First-principles data

B2GP-PLYP-D3(BJ)//ωB97X-D3(BJ) run on Ti(O)H + H⁻ channel of DEA to gaseous Ti(O)H2 (remark: not checked against measurements) finished: 0 K thermochemical limit for the reaction = 2.19 eV
r²SCAN with HSE06 band edges run on m-zirconia, Pt_Zr center, optimal growth conditions for doping, Pt at 0 eV and Zr at -9.04 eV on a chemical-potential scale where the pure elements are 0 (remark: an unsure finite-size correction; not checked against measurements) finished: defect formation energy at the valence band maximum (q = -4) = 16.23 eV
ωB97M-V//ωB97X-D3(BJ) run on the gas-phase dissociative ionization e⁻ + TaF3Cl2 → TaF3Cl⁺ + Cl + 2 e⁻ (remark: not checked against measurements) finished: 0 K thermochemical limit for the reaction = 11.66 eV
r2SCAN meta-GGA run on a-In–Ga–Zn–O with cation ratio In:Ga:Zn = 1:1:2, H atom (neighbours Zn at 1.70 Å (which has 3 O), Zn at 1.86 Å (4 O); nearest O at 2.51 and 2.54 Å; H at 2.27 Å) with the most spin in its sphere at an O vacancy holding two H (charge +1; as two H on metals; the missing O was bonded to 1 Ga and 2 Zn; nearest metals Ga at 1.9 Å, Zn at 2.0 Å, Zn at 2.2 Å, Zn at 3.2 Å and Ga at 3.3 Å) (remark: a learned potential made the glass; the structure isn't a minimum in HSE06; this form is never the stable one in HSE06) finished: s-projected atomic spin population (PAW sphere) = 0.173 electrons
RPBE on r²SCAN+rVV10 geometries run on one Re atom on free-standing graphene with a divacancy whose 4 rim atoms are each terminated by one H (remark: the same calculation in r2SCAN+rVV10 missed its lab check; a second code binds it more weakly; a lower state that displaces an atom of the sheet isn't counted) finished: depth of the deepest binding site below the free-atom energy (positive if bound) = 2.08 eV
HSE06 on r²SCAN geometries run on InGaZnO4 in a low-density amorphous state at 5.53 g/cm³, Zn atom (bonded to 4 O; to 5 O without the defect; 3.73 Å from the defect) at an O vacancy holding one H (charge -1; as H on metal; the missing O was bonded to 4 In; nearest metals In at 1.9 Å, In at 2.0 Å, In at 2.5 Å, In at 2.7 Å and Ga at 3.6 Å) (remark: such values missed their lab check; a learned potential made the glass; metals trap two of the electrons, and in HSE06 such forms are almost never as stable as charge +1; includes a lasting rearrangement of the glass) finished: ⁶⁷Zn quadrupole coupling constant (C_Q) = 13.5 MHz
DLPNO-CCSD(T)/CBS//B3LYP-D4 plus ωB97M-V/SMD solvation run on GeH(GeH3)2-H + HO2⁻ reaction (aqueous Ge–H oxidation, Ge cluster model), oxidation in a single elementary step, 1 molar etchant, 3 more waters included explicitly (remark: this method missed its lab check) finished: complexation free energy at 25 °C (reactant complex minus separated reactants) = 19.8 kJ/mol, Gibbs energy of activation Δ‡G at 25 °C referenced to the separated reactants (Ge–O and H–O bond making, Ge–H and O–O bond breaking) = 107.2 kJ/mol, relative Gibbs energy of the post-reaction complex (25 °C, separated reactants as zero) = -343.8 kJ/mol
HSE06 at r²SCAN's lattice run on diamond cubic silicon, Mg_Si center, charge 0, C3v but nearly Td symmetry finished: mean bond length d_Mg–Si from the defect Mg to its 4 nearest Si atoms (64-atom host supercell, 1×1×1 k-mesh) = 2.567 Å
PBEsol + transition-state theory with r²SCAN vibrations run on the Al vacancy on Al-terminated θ-CuAl2(110), top atoms shifted to the lowest form found in the cut's own cell (remark: the same calculation in r2SCAN missed its lab check on pure metals' adatoms; the path runs obliquely to this direction) finished: lg D_defect (D in cm²/s, 300 °C, along [1-11]) = -9.2, log10 of the surface diffusion coefficient for mass transport times layer thickness, δD_s in cm³/s, at 100 °C along [1-11] for the stoichiometric crystal = -27.8, log10 of the surface diffusion coefficient for mass transport times layer thickness, δD_s in cm³/s, at 300 °C along [1-11] for the stoichiometric crystal = -21.8, log10 of the surface diffusion coefficient for mass transport times layer thickness, δD_s in cm³/s, at 400 °C along [1-11] for the stoichiometric crystal = -20.2
HSE06 ΔSCF on r²SCAN geometries run on amorphous In-Zn oxide (In:Zn = 1:2), metal atom (of those within 4 Å) whose 1s level changes most at interstitial H (charge +1) (remark: not checked against measurements; a learned potential made the glass; some sites aren't minima in HSE06; some sites include a lasting rearrangement of the glass) finished: Zn 2p binding energy shift scatter (1σ, 4 sites where the selected atom is Zn) = 0.28 eV
r2SCAN meta-GGA run on phosphorus at the Σ9 (221)[1-10] symmetric tilt grain boundary in bcc molybdenum, replacing molybdenum 1.8 Å from the grain-boundary plane, one solute atom for every 0.89 nm² (remark: this method missed its lab check) finished: ΔE_seg (bulk Mo substitutional reference, negative = exothermic segregation) = -1.71 eV
r²SCAN-D4/SMD//B3LYP-D4 run on Si–Si bond rupture in aqueous medium with F⁻ as the etching species (silicon represented by the cluster Si(SiH3)2(OH)–SiH3), extra explicit waters: 2, etchant: 1 M, mechanism: associative (remark: this method missed its lab check; the change with temperature is unreliable) finished: log10 of the per-bond transition state theory rate in s⁻¹ at 80 °C in 1 M etchant = 4.4
scalar-relativistic r²SCAN run on free pair of neutral barium and lutetium atoms, lowest-energy electronic state found finished: HOMO eigenvalue at an interatomic distance of 2.6 Å = -2.47 eV, HOMO eigenvalue at an interatomic distance of 2.8 Å = -2.49 eV
ωB97M-V//ωB97X-D3(BJ) run on the gas-phase dissociation Rh(iPr-amd)(CO)⁺ → Rh(iPr-amd)⁺ + CO, iPr-amd: N,N'-diisopropylacetamidinato (remark: not checked against measurements) finished: fragmentation energy at 0 K = 1.58 eV
HSE06 hybrid DFT run on wurtzite-type AlN with lanthanum substituted on 4.17% of the cation sites, zero stress, one Al46La2N48 special quasirandom structure (SQS) (remark: the same calculation in r2SCAN+rVV10 missed its lab check) finished: k_t² = 7.0 %
RPBE on r²SCAN geometries run on TiSi2 (space group Fddd), slip by [010] on (001), between atomic planes 2.13 Å apart, axes b < a < c (remark: not checked against measurements) finished: unstable stacking energy, atoms relaxed only perpendicular to the fault plane = 1839 mJ/m²